3C-SiC (F-43m, No. 216), Ru on the Si site, 3C polytype, charge +1, spin 1/2, about D2d symmetry, nucleus: Si with 4 C at 1.88 to 1.89 Å, 5.35 Å from the atom with the most spin, mean of 4 alike
functional: r2SCAN on HSE06 geometries
net spin on the atom (in its Voronoi cell): 0.001 electrons

monoclinic HfO2 (P21/c), Sr on Hf's site next to interstitial Li, charge 0, spin 1/2, about C1 symmetry, nucleus: Hf with 7 O at 1.96 to 2.26 Å, 2.26 Å from the atom with the most spin
functional: HSE06
remark: this charge is never the stable one
net spin on the atom (in its Voronoi cell): -0.013 electrons
net s spin on the atom (in its PAW sphere): -0.001 electrons
net p spin on the atom (in its PAW sphere): -0.001 electrons
net d spin on the atom (in its PAW sphere): -0.012 electrons

HfZrO4 (Pc, No. 7), La-vacancy pair (La_{Hf}–V_{O}), polar orthorhombic phase, Hf and Zr in alternate (001) planes, charge -2, spin 1/2, on the O site with 2 Hf and 1 Zr at a mean 2.11 Å, about C1 symmetry, nucleus: Hf with 6 O at 2.06 to 2.27 Å, 3.36 Å from the atom with the most spin
functional: PBEsol on HSE06 geometries
net spin on the atom (in its Voronoi cell): 0.096 electrons

Si, substitutional W, charge -1, spin 1/2, about D2d symmetry, nucleus: W with 4 Si at 2.41 Å, part of the defect and with the most spin
functional: PBEsol on HSE06 geometries
net spin on the atom (in its Voronoi cell): 0.718 electrons